formula; functional; excess volume per unit interface area [Å]
asymmetric 43.2° grain boundary (5 -8 4)/(-10 -2 1) (Σ35) in fcc Cu; DFT-r2SCAN; 0.28